ωB97M-V//ωB97X-D3(BJ) run on Cl-loss channel forming SiClBr₂⁻ in DEA to gaseous SiCl₂Br₂ (remark: not checked against measurements) finished: 0 K thermochemical limit for the reaction = 1.47 eV
CCSD(T)//ωB97X-D3(BJ) run on RuO₂(OH)⁻ + OH channel of dissociative attachment to RuO₂(OH)₂ in the gas phase (remark: not checked against measurements; some of this molecule's thresholds have a large triples correction) finished: 0 K thermochemical limit for the reaction = 0.00 eV
CCSD(T)//ωB97X-D3(BJ) run on e + ReO₃H → H + ReO₃+ + 2e (dissociative ionization, gas phase) (remark: not checked against measurements; some of this molecule's thresholds have a large triples correction) finished: 0 K thermochemical limit for the reaction = 13.87 eV
B2GP-PLYP-D3(BJ)//ωB97X-D3(BJ) run on gas-phase dissociative electron attachment e⁻ + benzotriazole → C6H4N3⁻ (SMILES c1ccc2c(c1)[N]N=N2) + H (remark: not checked against measurements) finished: 0 K thermochemical limit for the reaction = 0.86 eV
ωB97M-V//ωB97X-D3(BJ) run on the gas-phase dissociative electron attachment e⁻ + WOI2 → WI2 + O⁻ (remark: not checked against measurements) finished: 0 K thermochemical limit for the reaction = 6.07 eV
ωB97M-V//ωB97X-D3(BJ) run on the gas-phase dissociative ionization e⁻ + 4-NCC6H4NH2 → C7H4N (SMILES N#Cc1cc[c]cc1) + NH2⁺ + 2 e⁻, parent molecule: 4-aminobenzonitrile finished: 0 K thermochemical limit for the reaction = 15.70 eV
B2GP-PLYP-D3(BJ)//ωB97X-D3(BJ) run on the gas-phase dissociative electron attachment e⁻ + AlH(NH2) → AlH + NH2⁻ (remark: not checked against measurements) finished: 0 K thermochemical limit for the reaction = 2.46 eV
ωB97M-V//ωB97X-D3(BJ) run on polar dissociation of an isolated GeHFCl molecule to GeFCl⁺ and H⁻ by electron impact (remark: not checked against measurements) finished: 0 K thermochemical limit for the reaction = 11.05 eV
r2SCAN-D4//ωB97X-D3(BJ) run on Cl-loss channel forming WF₂Cl₂⁻ in DEA to gaseous WF₂Cl₃ (remark: not checked against measurements) finished: 0 K thermochemical limit for the reaction = 1.27 eV
B2GP-PLYP-D3(BJ)//ωB97X-D3(BJ) run on gas-phase dissociative ionization e⁻ + GaMeI → GaMe + I⁺ + 2 e⁻ (remark: not checked against measurements) finished: 0 K thermochemical limit for the reaction = 12.04 eV
PBE0-D3(BJ)//ωB97X-D3(BJ) run on gas-phase dissociative ionization e⁻ + HfMe(NMe2) → HfMe⁺ + NMe2 + 2 e⁻ (remark: not checked against measurements; the spin-orbit correction may lower a closed shell slightly too much) finished: 0 K thermochemical limit for the reaction = 10.23 eV
PBE0-D3(BJ)//ωB97X-D3(BJ) run on electron-induced loss of a singly charged hydrogen cation from gas-phase SnHBr leaving neutral SnBr and 2 free electrons (remark: not checked against measurements) finished: 0 K thermochemical limit for the reaction = 16.04 eV
ωB97M-V//ωB97X-D3(BJ) run on gas-phase dissociative electron attachment e⁻ + GeMe3 → GeMe2⁻ + CH3 (remark: not checked against measurements) finished: 0 K thermochemical limit for the reaction = 1.54 eV
PBE0-D3(BJ)//ωB97X-D3(BJ) run on gas-phase dissociative electron attachment e⁻ + NbMe2 → NbMe + CH3⁻ (remark: not checked against measurements) finished: 0 K thermochemical limit for the reaction = 2.80 eV
ωB97M-V//ωB97X-D3(BJ) run on dissociative electron capture by gaseous SiBr₂I to give SiBrI + Br⁻ (remark: not checked against measurements) finished: 0 K thermochemical limit for the reaction = -1.17 eV
ωB97M-V//ωB97X-D3(BJ) run on the gas-phase dissociative electron attachment e⁻ + WF5(OEt) → WF4(OEt)⁻ + F (remark: not checked against measurements) finished: 0 K thermochemical limit for the reaction = 3.08 eV
ωB97M-V//ωB97X-D3(BJ) run on Cl-loss channel forming Zr(NH₂)₃⁻ in DEA to gaseous ZrCl(NH₂)₃ (remark: not checked against measurements) finished: 0 K thermochemical limit for the reaction = 5.17 eV
PBE0-D3(BJ)//ωB97X-D3(BJ) run on the gas-phase dissociative electron attachment e⁻ + GeCl4(PMe3) → GeCl3(PMe3) + Cl⁻ (remark: not checked against measurements) finished: 0 K thermochemical limit for the reaction = -0.37 eV
r2SCAN-D4//ωB97X-D3(BJ) run on the gas-phase dissociative electron attachment e⁻ + Sb(CF3)2 → Sb(CF3) + CF3⁻ (remark: not checked against measurements) finished: 0 K thermochemical limit for the reaction = 0.54 eV
B2GP-PLYP-D3(BJ)//ωB97X-D3(BJ) run on gas-phase dissociative ionization e⁻ + GaF3(NHMe2) → GaF2(NHMe2)⁺ + F + 2 e⁻ (remark: not checked against measurements) finished: 0 K thermochemical limit for the reaction = 12.47 eV
r2SCAN-D4//ωB97X-D3(BJ) run on the gas-phase dissociative ionization e⁻ + TiCl2Br2 → TiCl2Br + Br⁺ + 2 e⁻ (remark: not checked against measurements) finished: 0 K thermochemical limit for the reaction = 15.33 eV
r2SCAN-D4//ωB97X-D3(BJ) run on gas-phase dissociative electron attachment e⁻ + ZnCl2(PMe3) → ZnCl(PMe3) + Cl⁻ (remark: not checked against measurements) finished: 0 K thermochemical limit for the reaction = 1.07 eV
B2GP-PLYP-D3(BJ)//ωB97X-D3(BJ) run on La(SH)⁻ + SH channel of dissociative attachment to La(SH)₂ in the gas phase (remark: not checked against measurements; spin-contaminated) finished: 0 K thermochemical limit for the reaction = 3.08 eV
PBE0-D3(BJ)//ωB97X-D3(BJ) run on the gas-phase dissociative ionization e⁻ + Ti(NHMe)(OMe)3 → Ti(OMe)3⁺ + NHMe + 2 e⁻ (remark: not checked against measurements) finished: 0 K thermochemical limit for the reaction = 9.69 eV